According to transition-state theory on HSE06-D3(BJ)//r²SCAN+rVV10 with a ωB97M-V cluster correction, the reaction Y-O-H* + InMe3 → Y-O-InMe2* + CH4 (next cycle's ligand exchange; following O-H* + YCp3 → O-Y(C5H5)2* + CpH and then O-Y(C5H5)2* + H2O → O-Y(C5H5)(OH)* + CpH and then O-Y(C5H5)(OH)* + H2O → O-Y(OH)2* + CpH; the grafted Y is bonded to three O and one OH of the surface) on α-cristobalite SiO2(101) with 4.9 single silanols per nm² (1.63 nm² cell) (remark: r2SCAN+rVV10 missed its lab check on barriers; a surface group had already gained or lost an atom, unlike in the equation; the reference surface relaxed to a lower form; the starting fragment isn't quite the equation's) has a common logarithm of the rate coefficient in s⁻¹ for reaction from the adsorbed state at T = 400 °C of 2.9.

According to transition-state theory on rev-vdW-DF2//r²SCAN+rVV10, the etch step (*Ge)2GeF2 + HF(g) + HF(g) → (*Ge)GeF3 + *GeH + HF(g) (HF breaking the Ge-Ge back bond, with a second HF as the proton's relay; once the site has reacted with 1 HF) on H-terminated Ge(111) (one H per surface Ge atom) (periodic slab with a lateral area of 1.25 nm²) (remark: r2SCAN+rVV10 missed its lab check on barriers; a lower path may exist) has a common logarithm of the rate coefficient in s⁻¹ for crossing the barrier from the adsorbed state at 25 °C of -24.5, a common logarithm of the rate coefficient in s⁻¹ for crossing the barrier from the adsorbed state at 250 °C of -9.1 and a common logarithm of the rate coefficient in s⁻¹ for crossing the barrier from the adsorbed state at 600 °C of -0.9.